Calculated properties

- monoclinic W-Pd-Au compound WPd2Au2 in Cm, No. 8: rSCAN (remark: doubtful: it includes the strain energy of another functional's geometry) formation energy referenced to the I4/m phases of WPd4 and WAu4 -108.2 meV atom⁻¹